Simulation summary

According to PBE+D3(BJ), BaCdSbF(100) (P4/nmm, #129) (4.6 Å thick film) has an E_vac − E_VBM of 3.68 eV.
At the GGA-PBEsol level, wurtzite cadmium sulfide(10-10) (10.7 Å thick film) shows an E_vac − E_VBM of 5.92 eV. Measurements on CdS (P63mc) find an ionisation energy of 7.21 eV.
According to r2SCAN+D3(BJ), a freestanding sheet of PbZrBr6 (P312, #149) (2-layer-thick film) has an E_vac − E_VBM of 7.23 eV.
At the GGA-PBE level, a freestanding sheet of WMoTe4 (Pmmn, #59) (1 monolayer) shows an E_vac − E_VBM of 4.68 eV.
At the DFT-LDA level, wurtzite aluminum phosphide(11-20) (P6_3mc, #186) (11.7 Å thick film) shows an E_vac − E_VBM of 5.91 eV.
At the PBE0@PBE level, a slab cut parallel to the (101) plane of germanium dioxide (GeO2) (thickness t ≈ 7 Å) shows an E_vac − E_VBM of 9.26 eV.
At the WC level, the (11-20) surface of HgSnCO (R3m) (10.9 Å film) shows an E_vac − E_VBM of 5.02 eV.
At the HSE level, a sheet of AlCl3 (C2/m) (3 layers) shows an E_vac − E_VBM of 8.78 eV.
According to DFT-LDA, a freestanding sheet of BiSbSeTe2 has an E_vac − E_VBM of 5.17 eV.
According to AM05, Mg4CdSe5(11-20) (R3m, #160) (4.3 Å thick film) has an E_vac − E_VBM of 6.18 eV.
According to r2SCAN+D3(BJ), a freestanding sheet of Mo2SSe3 (P2/m, #10) (2-layer-thick film) has an E_vac − E_VBM of 5.09 eV.
At the GGA-PBEsol level, Ga2AlAs3(010) (Cm, #8) (12.1 Å thick film) shows an E_vac − E_VBM of 5.06 eV.